Calculated properties

Q: What does HSE06 on r2SCAN geometries give for an In atom (bonded to 6 O; 3.67 Å from the defect) (the higher in coupling of 2 such) at an O vacancy (charge 0; the missing O was bonded to 2 In and 1 Ga; nearest metals In at 1.6 Å, Ga at 1.7 Å, In at 2.6 Å, In at 3.3 Å and In at 3.6 Å) in amorphous indium-gallium oxide (2:1 In:Ga) (remark: such values missed their lab check, which had only other elements; a learned potential made the glass)?
A: The QCC C_Q for In-115 is 443 MHz.